First-principles data

Compound	Symmetry	System	Theory	Result
tristrontium tungstate (Sr3WO6)	P2_1/c	-	r²SCANh	calculated electronic band gap 4.37 eV
AgZnGaSe3	C2221	temperature: 300	r2SCAN	r2SCAN-BTE phonon thermal conductivity at 300 K, maximised over all directions 1.74 W/(m·K); average LTC at 300 K excluding isotope scattering, from r2SCAN Boltzmann transport calculations 1.52 W/(m·K); fractional four-phonon contribution to the inverse lifetime of heat-carrying phonons at 300 K from Boltzmann transport theory at the r2SCAN level 28.5 %; Λ at κ_cum/κ_L = 0.5 (r2SCAN phonon BTE, 300 K) 25.4 nm; lattice contribution to the thermal conductivity along a at 300 K (Boltzmann transport, r2SCAN functional) 1.21 W/(m·K); lattice thermal conductivity along the b axis at 300 K (BTE, r2SCAN) 1.57 W/(m·K)